Calculated properties

According to DFT (r2SCAN), a Ti substitutional on C in orthorhombic silicon carbodiimide nitride (Si$_{2}$CN$_{4}$) (space group Aea2, no. 41) has a Bader charge of the Ti atom (defect charge -4) of 1.94 e.